First-principles data

Crystal, Case, Theory, Remark, "ETS(covered) − ETS(clean), both relative to the gas phase [eV]"
HCOOH* → COOH* + H* on Mo(110) precovered with 10.7 O/nm², A = 1.12 nm², RPBE//rev-vdW-DF2, "the layer has a lower arrangement that the search missed; the barrier may be far too high, as the path may not begin at the reactant's lowest pose; counts from the reactant's rearranged layer; the top may be too high, as its layer is in a higher form than the reactant's", 1.03
reaction Ru(PhEt)(chd)* → Ru(PhEt)* + chd* on Ru(0001) precovered with 7.5 NH per nm², "1.59 nm² cell, PhEt: ethylbenzene, chd: 1,3-cyclohexadiene", optB88-vdW//rev-vdW-DF2, the same calculation in rev-vdW-DF2 missed its lab check on clean surfaces' barriers; the clean surface's value is doubtful; DFT didn't follow the whole path; it binds differently on the clean surface, 1.01